Simulation summary

gaseous InCl(OiPr)⁻, singlet, anion of: chloro(isopropoxo)indium by ωB97X-D3(BJ) -> In–Cl distance 2.577 Å, In–O distance 2.097 Å, chlorine–indium–oxygen angle 96 degrees